Calculations on the gas-phase reaction SiH3(nPr) → SiH4 + propene with ωB97M-V//PBE0-D3(BJ) (remark: not checked against measurements) yield a one-step activation enthalpy at 298 K of 311.2 kJ/mol, a single-step barrier height in Gibbs free energy at 298 K and 1 bar of 315 kJ/mol, a single-step barrier height in Gibbs free energy at 500 K and 1 bar of 316 kJ/mol and a single-step barrier height in Gibbs free energy at 700 K and 1 bar of 318 kJ/mol. With CCSD(T)//PBE0-D3(BJ), we obtain for the gas-phase reaction Al(C2H5)2(EtCp) → Al(C2H5)2(CH3) + cyclo[C(CH2)CHCHCHCH] (remark: the same calculation in ωB97M-V missed its lab check on main-group barriers; a bond opens before this saddle, over an unknown barrier) a ΔH‡(298 K), single step of 193.2 kJ/mol. With r2SCAN+rVV10, we obtain for Si(100)-(2×1), with one H on each dimer atom, after replacing 1.7 H per nm² by Br (1.18 nm² cell) (remark: from a provisional projection) a baseline mean ICOHP per surviving Si–Si back bond, prior to modification, surface Si that goes on to bond 1 added Br of -5.35 eV and a back-bond strength as mean ICOHP after modification, intact Si–Si bonds of surface Si bonded to 1 added Br of -5.34 eV. With ωB97X-D3(BJ), we obtain for gaseous LaMe2⁻ (singlet, anion of: dimethyllanthanum) a vibrational zero-point energy of 1.775 eV. With RPBE//r2SCAN+rVV10, we obtain for the reaction B(CH3)3(g) → B(CH3)2* + CH3* (dissociative adsorption) at two neighbouring atoms of a step's edge (bare Si and bare Si) on 4H-SiC(0001̄) with bilayer-height steps and H termination away from the reaction site (lateral cell area of 2.62 nm²) (remark: r2SCAN+rVV10 missed its lab check on barriers; a spin crossing wasn't calculated; a structure isn't fully relaxed; its electronic state is in doubt) a relative energy of the transition state (zero = separated reactants) of 0.30 eV. With r2SCAN+rVV10 on rescaled rev-vdW-DF2 geometries, we obtain for substitutional Cl on one Al site 2.9 Å below the Al-terminated NiAl(100) surface (remark: the same calculation in rev-vdW-DF2 missed its lab check on pure metals; the clean slab may be magnetic; run without spin, though it may be magnetic) an E_sub (Cl from HCl(g) − ½H₂(g), Al to Al(s)) of 4.61 eV. With HSE06 on r2SCAN geometries, we obtain for an O atom (bonded to 1 In and 3 Zn; 3.79 Å from the defect) at an O vacancy (charge +2; the missing O was bonded to 1 In and 3 Zn; nearest metals In at 2.3 Å, Zn at 2.4 Å, Zn at 2.5 Å, Zn at 2.7 Å and Zn at 3.3 Å) in amorphous In-Zn oxide (In:Zn = 1:2) (remark: such values missed their lab check; a learned potential made the glass) a C_Q (e²qQ/h) of ¹⁷O of 2.39 MHz. Calculations on an ordered monolayer of the phosphonic acid C6H7O3P (R-PO(OH)2 → RPO3* + H2, R = phenyl) on (0001) face of bare ruthenium with optB88-vdW on rev-vdW-DF2 geometries (remark: not checked against measurements; a small difference, which magnifies errors) yield an incremental reaction energy per added molecule (3.17 → 3.97 nm⁻², negative if exothermic) of -3.4 eV and an incremental reaction energy per added molecule (3.97 → 4.54 nm⁻², negative if exothermic) of -2.2 eV.